Computed values

S on Si's site next to Zn on Si's site in diamond cubic Si (Fd-3m) (in its lowest form at each charge) was studied in DFT-HSE06, where its relaxation volume (charge 0) equals 1.1 Å³, its slope of the formation energy with tensile biaxial strain in the (001) plane (charge 0) equals -8 meV/% and its slope of the formation energy with tensile strain under uniaxial stress along [110] (charge 0) equals -4 meV/%. Within DD-r2SCAN, the Ti_Hf–H_i pair in ferroelectric orthorhombic hafnium oxide (ground-state configuration in each charge state) (remark: not checked against measurements) is found to have a relaxation volume (charge -2, Fermi level at the valence band top) of 3.3 Å³ and a relaxation volume (charge -2, Fermi level at the conduction band bottom) of -0.4 Å³. Within DD-r2SCAN, a complex of fluorine on the carbon site and vanadium on the silicon site in 4H-silicon carbide (#186) (ground-state configuration in each charge state) (remark: not checked against measurements) is found to have a relaxation volume (charge 0) of 9.3 Å³, a slope of the formation energy with tensile biaxial strain in the (001) plane (charge 0) of -73 meV/%, a slope of the formation energy with tensile strain under uniaxial stress along [100] (charge 0, minimum over orientations) of -74 meV/% and a slope of the formation energy with tensile strain under uniaxial stress along [100] (charge 0, maximum over orientations) of 61 meV/%.